amorphous InGaO_x (In/Ga = 1/5), Ga atom (neighbours O at 1.85, 1.93, 1.95 and 2.05 Å; H at 1.65 Å; nearest metal Ga at 2.85 Å; 1.65 Å from the defect) at an O vacancy with two H 4.0 and 5.8 Å away (charge +2; as one H on metal and a hydroxyl; the missing O was bonded to 3 Ga; the metals nearest to the vacant site are Ga at 2.1 Å, Ga at 2.2 Å, Ga at 2.6 Å, Ga at 2.8 Å and Ga at 3.0 Å)
functional: DFT (r2SCAN)
remark: not checked against measurements; a learned potential made the glass; includes a lasting rearrangement of the glass; without the cell's charged background, about 0.2 eV higher per unit of positive charge; with the core hole its sign may differ
initial-state Ga 1s binding-energy shift (relative to its element's mean in the defect-free film): 0.24 eV
initial-state Ga 1s binding-energy shift (relative to the same atom without the defect): -0.24 eV